With DFT-r2SCAN, we obtain for monoclinic SrPd2F8 (C2/m) an electron band mass of 3.30 m_e.

Calculations on monoclinic Tl2ZrS3 (P2_1/m) with r²SCAN+rVV10 yield an electron band mass of 1.20 m_e.

Calculations on triclinic C18H26 (P-1) with r²SCAN+rVV10 yield an electron band mass of 2.00 m_e.

With DFT-r2SCAN, we obtain for KCN (Cc) an electron band mass of 0.93 m_e.

Calculations on NaLi2TlCl6 (R3) with DFT-r2SCAN yield an electron band mass of 1.40 m_e.

With r²SCAN+rVV10, we obtain for Ba4In2O7 (Cmcm) an electron band mass of 0.47 m_e.

Calculations on NaLiZn2H6 (C2/c) with DFT-r2SCAN yield an electron band mass of 0.43 m_e.

Calculations on orthorhombic In4SeS3 (Pmn2_1) with r²SCAN+rVV10 yield an electron band mass of 0.46 m_e.

Calculations on tetragonal Ra2Mn2OSe2F2 (I4/mmm) with DFT-r2SCAN yield an electron band mass of 0.83 m_e.

With r²SCAN+rVV10, we obtain for hexagonal Mo2TeSe3 (P-6m2) an electron band mass of 0.77 m_e.

Calculations on CsCuHfSe2S (Cmcm) with r²SCAN+rVV10 yield an electron band mass of 0.60 m_e.

Calculations on Cs2KFeCl6 (Fm-3m) with r²SCAN+U+rVV10 yield an electron band mass of 29.00 m_e.

Calculations on monoclinic C12H16N6O2 (C2/c) with r²SCAN+rVV10 yield an electron band mass of 5.90 m_e.

Calculations on monoclinic NaYMgWO6 (P2_1) with DFT-r2SCAN yield an electron band mass of 4.00 m_e.

Calculations on monoclinic Tl2VF6 (C2/m) with r²SCAN+U yield an electron band mass of 11.00 m_e.

Calculations on tetragonal Cs2CuAuI6 (I4/mmm) with r²SCAN+rVV10 yield an electron band mass of 0.46 m_e.